Simulation summary

Compound	Space group	Theory	Remark	Computed electronic band gap [eV]
FeBiO3	R3c, no. 161	TPSS	not the ground state	0.0